MACE-MPA-0 (machine-learned potential) run on intermetallic Mg₃Pt₄Ga in #123 (remark: without LO-TO splitting) finished: top optical phonon = 285 cm⁻¹
EAM (force field) run on intermetallic Al₃CoNi in #156 (remark: without LO-TO splitting) finished: top optical phonon = 326 cm⁻¹
rigid-ion Morse (force field) run on BaAl₂ZrO₆ (barium aluminum zirconium oxide) in #14 (remark: without LO-TO splitting) finished: top optical phonon = 942 cm⁻¹
PET-OMat-S (machine-learned potential) run on TiTe₂ (titanium telluride), isolated sheet (remark: without LO-TO splitting) finished: top optical phonon = 254 cm⁻¹
SevenNet-0 (machine-learned potential) run on intermetallic HfMoFe in #74 (remark: without LO-TO splitting) finished: top optical phonon = 264 cm⁻¹
N12 run on Cs₂TiI₆ (cesium titanium iodide) in #225 (remark: without LO-TO splitting) finished: top optical phonon = 184 cm⁻¹
PET-OMat-S (machine-learned potential) run on PdFeO₂ (palladium iron oxide) in #166 (remark: without LO-TO splitting) finished: top optical phonon = 645 cm⁻¹
PET-MAD-S 1.6 (machine-learned potential) run on intermetallic MgZrIn in #129 (remark: without LO-TO splitting) finished: top optical phonon = 227 cm⁻¹
DFT (PBEsol) run on Ru13Ir3 in P4/mmm (remark: without LO-TO splitting) finished: top optical phonon = 196 cm⁻¹
PET-MAD-S 1.6 (machine-learned potential) run on intermetallic Mg₂TiAu₂Ga₂ in #166 (remark: without LO-TO splitting) finished: top optical phonon = 287 cm⁻¹
DFT (PBEsol) run on Fe₂Ru₅Si (iron ruthenium silicide) in #55 (remark: not the ground state; without LO-TO splitting) finished: top optical phonon = 411 cm⁻¹
rVV10 run on AsSbSeTe₂ in #160 (remark: without LO-TO splitting) finished: top optical phonon = 183 cm⁻¹
DFT (PBEsol) run on Cs₂N₃Cl in #127 (remark: without LO-TO splitting) finished: top optical phonon = 2164 cm⁻¹
PET-OMat-S (machine-learned potential) run on ordered Sr₀.₅Ca₀.₅Te₂ in #125 (remark: without LO-TO splitting) finished: top optical phonon = 182 cm⁻¹
rVV10 run on C7H4I2O in P21 (remark: without LO-TO splitting) finished: top optical phonon = 3119 cm⁻¹
GAM run on AgPS2 in P4mm (remark: without LO-TO splitting) finished: top optical phonon = 581 cm⁻¹